1. FeSe2 in P63/mmc, #194: revTPSS magnetic moment 0.6 μB per atom
2. EuSnN2 in P3m1, #156: SCAN magnetic moment 1.7 μB per atom
3. Na4CrF7 in F-43m, #216: PBE+U magnetic moment 0.2 μB per atom
4. MnFe2 in P-3m1, #164: GGA-PBEsol magnetic moment 1.7 μB per atom
5. Ni in Fm-3m, #225: r²SCAN magnetic moment 0.7 μB per atom; vs experiment: saturation moment per atom = 0.606 μB (extrapolated to 0 K)
6. RuCoCuAl3 in Amm2, #38, uniaxial [100] strain of -2.4%: GGA-PBE magnetic moment 0.0 μB per atom
7. Ni4TiSiO8 in F-43m: r²SCAN magnetic moment 0.6 μB per atom
8. CaNi3Pt4O12 in Im-3, #204: PBE+U magnetic moment 0.3 μB per atom
9. TiF3, sheet: r²SCAN magnetic moment 0.2 μB per atom
10. Pt2ReGa in Fm-3m, #225, constrained to the Pt2MnGa lattice: MS2 magnetic moment 0.0 μB per atom
11. V3Fe3Sn2 in P-6m2, #187, uniaxial [0001] strain of +4.5%: GGA-PBE magnetic moment 0.8 μB per atom
12. BaNi8As4 in I4/m, #87: GGA-PBE magnetic moment 0.0 μB per atom
13. Fe4P in Pm-3m: revPBE magnetic moment 1.9 μB per atom
14. Mn2Co4GaGe in R-3m, #166: r²SCAN magnetic moment 1.2 μB per atom
15. Sr2MnFeO6 in P4/mmm, #123, (001) in-plane biaxial strain of +0.75%: GGA-PBE magnetic moment 0.7 μB per atom
16. GdMn2Sb2 in P-3m1, at 6 GPa: WC magnetic moment 2.5 μB per atom
17. TaWCo6 in P-6m2: r²SCAN (remark: doubtful) magnetic moment 0.4 μB per atom
18. PdFe3 in Fm-3m, #225: r²SCAN magnetic moment 2.3 μB per atom
19. Cr3Co3Bi2 in P-6m2, #187: GGA-PBEsol magnetic moment 0.4 μB per atom
20. CeB3C3 in R3m, #160, (0001) in-plane biaxial strain of +3%: GGA-PBE magnetic moment 0.0 μB per atom
21. MnFe2Co3 in P4/mmm, #123: GGA-PBE (remark: doubtful) magnetic moment 1.3 μB per atom
22. CoPd3Ge2 in Amm2, #38: GGA-PBE magnetic moment 0.3 μB per atom
23. Cu2CdSnO4 in P-3m1, #164, (0001) in-plane biaxial strain of +1.5%: r²SCAN magnetic moment 0.1 μB per atom
24. Sr3Ru2SnO9 in Cmmm, +1.5% biaxial strain in the (001) plane: GGA-PBEsol magnetic moment 0.3 μB per atom
25. Co3NiCu in R3m, #160, uniaxial [0001] strain of -0.8%: GGA-PBE magnetic moment 1.1 μB per atom
26. Co2PdGe in Fm-3m, on the lattice of Co2NiGe: r²SCAN magnetic moment 0.7 μB per atom
27. CoW3 in Fm-3m: GGA-PBE magnetic moment 0.3 μB per atom
28. MnCl2 in C2/m, #12, +2.25% [100]/[010] shear strain: rev-vdW-DF2 magnetic moment 0.0 μB per atom
29. CsFeS2 in Immm, #71, under uniaxial strain of +1.5% in the [010] direction, other dimensions fixed: GGA-PBE (remark: doubtful: it relaxed to a cell whose proportions differ from the given one's by over 8%) magnetic moment 0.0 μB per atom
30. tetragonal La2CoO4 in I4/mmm, #139: GGA-PBE magnetic moment 0.2 μB per atom
31. HFeSe2 in Pnnm, #58, ε_biax = +2% in the (001) plane, all other strains zero: GGA-PBE magnetic moment 0.3 μB per atom
32. FeSe in P63/mmc, #194: rev-vdW-DF2 magnetic moment 0.9 μB per atom